1. WCoSi (Ama2, orthorhombic): DFT (r2SCAN) heat of formation -0.4 eV/atom
2. CNBr (Pmmn): HSE06+D3 heat of formation 0.5 eV/atom; vs lab value: formation enthalpy 33.58 kcal/mol, or 0.4854 eV/atom (298 K)
3. KInS2 (I-42d, tetragonal): DFT-PBE heat of formation -0.9 eV/atom
4. LuY2O4I (Amm2, orthorhombic): hybrid DFT (HSE06) heat of formation -3.4 eV/atom
5. Ca2IrH5 (P4/nmm): DFT (r2SCAN) heat of formation -0.7 eV/atom
6. Mn4O5 (P2/c, monoclinic): DFT (r2SCAN) heat of formation -2.0 eV/atom
7. KFeTi2O6 (Amm2, orthorhombic): DFT (r2SCAN) heat of formation -2.7 eV/atom
8. 3R-silver gallium oxide: hybrid DFT (HSE06) heat of formation -1.3 eV/atom
9. Fe3As (I4/mmm, tetragonal): DFT (r2SCAN) heat of formation 0.0 eV/atom
10. K2LiNi3O8 (R-3m, rhombohedral): r2SCAN+U heat of formation -1.1 eV/atom
11. NaCu3V4O12 (Im-3, cubic): DFT (r2SCAN) heat of formation -2.0 eV/atom
12. K2BaI4 (Fd-3m, cubic): DFT (r2SCAN) heat of formation -1.8 eV/atom
13. NaLiSr2As2 (Ibam, orthorhombic): DFT (r2SCAN) heat of formation -1.1 eV/atom
14. Rb2NiVCl6 (Fm-3m, cubic): r2SCAN+U heat of formation -1.7 eV/atom
15. K2PtO2 (Immm, orthorhombic): hybrid DFT (HSE06) heat of formation -1.1 eV/atom
16. Li6NbPS8 (P-42m, tetragonal): DFT (r2SCAN) heat of formation -1.2 eV/atom
17. Na2CuP (Cmcm, orthorhombic): r2SCAN+rVV10 heat of formation -0.4 eV/atom
18. CrPtAu (P4mm): DFT-PBE heat of formation -0.2 eV/atom
19. Cs3CoBr5 (I4/mcm): DFT-PBE heat of formation -1.4 eV/atom
20. Eu(PF6)Cl (R3m, rhombohedral): r2SCAN+rVV10 heat of formation -3.1 eV/atom
21. GdPa4N5 (P4/nmm, tetragonal): DFT (r2SCAN) heat of formation -1.8 eV/atom
22. Ca2LuOsO6 (P21/c, monoclinic): DFT (r2SCAN) heat of formation -2.8 eV/atom
23. Ac2CoMoO6 (P-1): r2SCAN+U heat of formation -2.8 eV/atom
24. Ba2Fe2Al2H13 (P312, trigonal): DFT (r2SCAN) heat of formation -0.3 eV/atom